DFT results

With self-consistent phonons (a learned potential corrected by r2SCAN+rVV10, on DFT's structure as the potential relaxed it when warm), we obtain for Ag2Mg2CdTe4 (P-3m1) (temperature: 300) a static ω_min in the supercell (SCPH, r2SCAN-corrected ML potential, T = 300 K) of 9 cm^-1, a static frequency of the softest cell-doubling mode at 300 K (SCPH, r2SCAN-corrected potential) of 9 cm^-1, a static SCPH frequency of the lowest zone-center optical mode at 300 K using an r2SCAN-corrected MLIP of 31 cm^-1, a lowest optical phonon frequency at q = 0 in the static limit, if the mode is polar, at 300 K from SCPH with a machine-learned potential corrected to r2SCAN of 31 cm^-1, an anharmonicity measure σ at 300 K from SCPH with an r2SCAN+rVV10-corrected potential of 0.39 and a volume at 300 K from SCPH with an r2SCAN-corrected machine-learned potential of 26.24 Å^3/atom. Calculations on AgAuGa2Te4 (I-4) (temperature: 300) with Boltzmann equation in r2SCAN+rVV10 yield a κ_l,avg (300 K, phonon BTE, r2SCAN) of 0.56 W/(m K), a lattice thermal conductivity along the least conductive direction at 300 K (BTE, r2SCAN) of 0.50 W/(m K), a ratio of κ_L in the most conductive direction to that in the least conductive at 300 K (Boltzmann transport, r²SCAN) of 1.17, an average phonon linewidth-to-frequency ratio at 300 K from the Boltzmann transport equation with r2SCAN of 6.42 % and a fraction of the phonon thermal conductivity carried by interband tunneling at 300 K (r2SCAN BTE) of 18.30 %.